LAK on r2SCAN geometries gives an O atom (bonded to 1 In and 2 Ga; 2.80 Å from the defect) at interstitial H (charge -1; as a hydroxyl; nearest metals Ga at 2.3 Å, Zn at 2.6 Å, In at 2.7 Å, Ga at 2.7 Å and Ga at 3.0 Å) in amorphous In-Ga-Zn-O (In:Ga:Zn = 3:2:1) (remark: such values missed their lab check; a learned potential made the glass; it may ionize in a larger cell; metals trap two of the electrons, and in HSE06 such forms are almost never as stable as charge +1) a ¹⁷O quadrupole coupling constant (C_Q) of 4.97 MHz.

r²SCAN predicts that a Ga atom (bonded to 4 O; 3.55 Å from the defect) at an O vacancy (charge 0; the missing O was bonded to 1 In, 1 Ga and 1 Zn; nearest metals Ga at 1.7 Å, Zn at 1.7 Å, In at 2.9 Å, Ga at 3.1 Å and Ga at 3.2 Å) in amorphous In-Ga-Zn-O (In:Ga:Zn = 1:2:1) (remark: such values missed their lab check; a learned potential made the glass; includes a lasting rearrangement of the glass) has a C_Q(⁷¹Ga) of 9.9 MHz and a ηQ of 0.63.

LAK on r2SCAN geometries predicts that an O atom (bonded to 2 In and 2 Zn; 3.31 Å from the defect) at an O vacancy holding one H (charge -1; as H on metal; the missing O was bonded to 1 In, 1 Ga and 2 Zn; nearest metals Zn at 1.8 Å, Zn at 1.9 Å, Ga at 2.1 Å, In at 2.4 Å and In at 3.4 Å) in amorphous In-Ga-Zn-O (In:Ga:Zn = 2:3:1) (remark: such values missed their lab check; a learned potential made the glass; metals trap two of the electrons, and in HSE06 such forms are almost never as stable as charge +1) has a ¹⁷O quadrupole coupling constant (C_Q) of -1.63 MHz.

DD-r2SCAN predicts that Mo on Ga's site in β-Ga2O3 (C2/m) (on the Ga site with 6 O neighbours at a mean 2.00 Å, net spin 0 μB at charge +3 and 1 μB at charge +2, in a metastable form at charge +3) has a (+2/+3) level relative to the valence band maximum of 1.61 eV and a (+2/+3) level's depth below the conduction band minimum of 3.93 eV.

binary-encounter-Bethe (BEB) theory on G0W0 levels//ωB97X-D3(BJ) gives gaseous Mg(EtCp)2 (name: bis(ethylcyclopentadienyl)magnesium) (remark: not checked against measurements) an electron-impact ionization rate constant (Maxwellian EEDF, Te = 2 eV) of 1.8e-15 m³/s, an electron-impact ionization rate constant (Maxwellian EEDF, Te = 3 eV) of 1.1e-14 m³/s, an electron-impact ionization rate constant (Maxwellian EEDF, Te = 5 eV) of 6.2e-14 m³/s and an electron-impact ionization rate constant (Maxwellian EEDF, Te = 10 eV) of 2.9e-13 m³/s.

r2SCAN on HSE06 geometries predicts that the Va_Ga–B_Ga complex in zinc-blende GaAs (F-43m) (charge -1, spin 1, about Cs symmetry, nucleus: B with 4 As at 2.12 to 2.16 Å, part of the defect, 2.12 Å from the atom with the most spin) (remark: in a test radical the isotropic part was over 25% off the all-electron value) has a ¹¹B Fermi contact term A_iso of -2.70 MHz and a ¹¹B anisotropic hyperfine constant b (A∥ = a + 2b) of 0.57 MHz.

r²SCAN gives a regular Si atom (as a self-trapping site) near the interface of SiO2 on Si(001) (model 4) (1.9 Å into the amorphous SiO2 from interface 1, at a site bonded to 4 O) (remark: one site in one model; shallow levels aren't counted) a Fermi-level-independent charge state within the band gap of Si of 0.00 e.

rev-vdW-DF2 gives Si2Cl6 on a C54 TiSi2(131) surface terminated by both Si and Ti atoms (indexed with a < b < c) (remark: this method missed its lab check) a ΔE_ads (negative for stable adsorption) of -1.16 eV and a formation energy E_f with respect to gaseous HCl, SiH4 and H2 of -5.91 eV.